Computed values

Calculations on B on C's site next to Be on Si's site in 4H-SiC (P63mc) (4H polytype, charge -2, spin 1/2, on the hexagonal site of Si and the quasi-cubic site of C, about Cs symmetry, nucleus: Si with 3 C at 1.89 to 1.91 Å and 1 B at 1.91 Å, 1.91 Å from the atom with the most spin) with PBEsol on HSE06 geometries (remark: the isotropic part lacks core polarization) yield an isotropic ²⁹Si hyperfine parameter A_iso of 17.0 MHz and a b(²⁹Si) (A∥ = a + 2b) of 0.66 MHz.